{"formula": "GaCu3CdMg", "sg": "P6_3mc, #186", "xc": "DFT (r2SCAN)", "volume [Å³/atom]": 15}